According to r2SCAN+rVV10, an isolated Ni adatom on strained Cu(100) (in-plane εxx = εyy = −1.5%) (remark: this method missed its lab check on metal adatoms) has an adsorption energy referenced to the isolated gas-phase atom (negative if bound) of -3.407 eV. At the RPBE level, one Cu atom adsorbed on the Ag(111) slab with an applied equibiaxial tensile strain of 1.5% (remark: the same calculation in r2SCAN+rVV10 missed its lab check on metal adatoms) shows an adsorption energy referenced to the isolated gas-phase atom (negative if bound) of -1.968 eV. At the PBEsol level, a single W adatom on one layer of pseudomorphic Ru on Ir(111) (remark: the same calculation in r2SCAN+rVV10 missed its lab check on metal adatoms; the added element's arrangement is assumed) shows an adsorption energy referenced to the isolated gas-phase atom (negative if bound) of -8.200 eV. According to RPBE, a single Au adatom on Ta(110) under 1.5% of biaxial compression (remark: the same calculation in r2SCAN+rVV10 missed its lab check on metal adatoms) has an adsorption energy referenced to the isolated gas-phase atom (negative if bound) of -3.692 eV. At the RPBE level, N/Pt(100) (single adatom) (remark: not checked against measurements) shows an adsorption energy referenced to the isolated gas-phase atom (negative if bound) of -4.359 eV. According to r2SCAN+rVV10, a single Mg atom adsorbed on Ru(0001) with a monolayer of H in the fcc hollow sites (remark: this method missed its lab check on metal adatoms) has an adsorption energy referenced to the isolated gas-phase atom (negative if bound) of -1.631 eV. At the PBEsol level, Au/Mo(211) (single adatom) (remark: the same calculation in r2SCAN+rVV10 missed its lab check on metal adatoms) shows an adsorption energy referenced to the isolated gas-phase atom (negative if bound) of -4.467 eV.